{"formula": "MgZnO₂", "sg": "Pmc2₁", "case": "nitrogen atom occupying an oxygen lattice site (N_O), ordered alloy, substitution at a 2a site surrounded by 2 magnesium and 2 zinc atoms, on average 1.98 Å away", "xc": "DFT-r2SCAN", "minimum N–O interatomic distance in charge state +3 [Å]": 1.28, "N off-site displacement, q = +3 [Å]": 0.73, "minimum N–Zn interatomic distance in charge state +1 [Å]": 1.98, "N off-site displacement, q = +1 [Å]": 0.12, "minimum N–Zn interatomic distance in charge state 0 [Å]": 1.95, "N off-site displacement, q = 0 [Å]": 0.11}